First-principles data

| Crystal | Space group | Case | Method | Result |
|---|---|---|---|---|
| Na4SO5 | I4 | - | DSH | calculated E_g (direct) 6.551 eV |
| Mn2GeCl6 | C2/m | up-down-up-down spin configuration | DFT-LDA | maximum site-projected spin moment 4.380 μ_B; ΔE vs. the calculation with initially parallel spins -15.24 meV per Mn atom |